Computed values

Formula  Space group  Case  Method  Remark  Result  observed
RbLiCrO4  P63, #173  -  G0W0+BSE  -  Eb^exc of the direct-exciton ground state 3.245 eV; lowest optically allowed excitonic transition energy 3.830 eV; n(589 nm) with excitonic effects 1.657  -
Xe  P63/mmc, #194  -  HSE06+BSE  -  Eb^exc of the direct-exciton ground state 1.512 eV; lowest optically allowed excitonic transition energy 5.869 eV; n(589 nm) with excitonic effects 1.574  Xe (fcc, Fm-3m): exciton binding energy 1.02 eV (Wannier series Rydberg from n>1 states; n=1 exciton deviates, exciton series spectra); Xe (solid, Fm-3m): refractive index 1.49 (40 K)
KO2I  C2/c  -  HSE06+BSE  -  Eb^exc of the direct-exciton ground state 1.516 eV  -
NaBaLaBr6  P3, #143  -0.5% equibiaxial strain in (0001)  HSE06+BSE  doubtful  Eb^exc of the direct-exciton ground state 0.969 eV; lowest optically allowed excitonic transition energy 4.413 eV; n(589 nm) with excitonic effects 2.050  -
SiH3Br  Cmc21  -  HSE06+BSE  -  Eb^exc of the direct-exciton ground state 1.981 eV; lowest optically allowed excitonic transition energy 4.178 eV; n(589 nm) with excitonic effects 1.816  -
NaYO2  P63/mmc, #194  pressurized to 10 GPa  HSE06+BSE  -  Eb^exc of the direct-exciton ground state 0.716 eV; n(589 nm) with excitonic effects 2.012  -
bromoform (CHBr3)  P63  -  HSE06+BSE  -  Eb^exc of the direct-exciton ground state 2.082 eV; lowest optically allowed excitonic transition energy 3.399 eV; n(589 nm) with excitonic effects 1.990  -
cubic double perovskite Sr2AlNbO6  -  under uniaxial strain of +2.4% in the [111] direction  HSE06+BSE  -  Eb^exc of the direct-exciton ground state 0.717 eV; n(589 nm) with excitonic effects 2.189  -
C4H5F3O3  P-1, #2  pressurized to 4.5 GPa  HSE06+BSE  -  Eb^exc of the direct-exciton ground state 3.719 eV; lowest optically allowed excitonic transition energy 5.486 eV; n(589 nm) with excitonic effects 1.631  -
PbTiAs2O8  C2/m, #12  +3% equibiaxial strain in (010)  HSE06+BSE  -  Eb^exc of the direct-exciton ground state 0.967 eV; n(589 nm) with excitonic effects 2.127  -
CaB2F8  P-3m1, #164  +1.6% equibiaxial strain in (0001)  HSE06+BSE  -  Eb^exc of the direct-exciton ground state 1.899 eV; lowest optically allowed excitonic transition energy 8.561 eV; n(589 nm) with excitonic effects 1.413  unstrained CaB2F8 (Pbca): refractive index 1.36 (single crystal, at 589 nm, middle principal value)
MoO3-II  -  ε = +3% along [100], all other strain components zero  HSE06+BSE  -  Eb^exc of the direct-exciton ground state 1.548 eV; lowest optically allowed excitonic transition energy 3.849 eV; n(589 nm) with excitonic effects 2.391  unstrained MoO3 (Pnma): refractive index 2.3